| Compound | Symmetry | Functional | Result |
|---|---|---|---|
| GaInLi$_2$Te$_4$ | I$\bar{4}$, #82 | hybrid DFT (HSE06) | density 4.661 g/cm³; mean distance to the nearest neighbour 2.686 Å; lattice constant a 6.416 Å; lattice constant c 12.27 Å; mean distance from the Te site to its 4 nearest neighbours 2.740 Å |
| ordered Sr$_{0.5}$Ca$_{0.5}$Cl | R$\bar{3}$m, #166 | DFT (r2SCAN) | density 2.229 g/cm³; mean distance to the nearest neighbour 2.802 Å; lattice constant a 4.685 Å; lattice constant c 23.35 Å; mean distance from the Cl site to its 4 nearest neighbours 2.889 Å |
| HgNa$_2$Rb$_2$P$_2$ | R$\bar{3}$m, #166 | DFT (r2SCAN) | density 3.417 g/cm³; mean distance to the nearest neighbour 2.870 Å; lattice constant a 5.276 Å; lattice constant c 28.99 Å; mean distance from the Na site to its 9 nearest neighbours 3.432 Å |
| LuIn4GaN6 | C2/m | hybrid DFT (HSE06) | density 8.947 g/cm³; mean distance to the nearest neighbour 2.254 Å; lattice constant a 16.86 Å; lattice constant b 3.255 Å; lattice constant c 5.645 Å; β of the conventional cell 109.3 ° |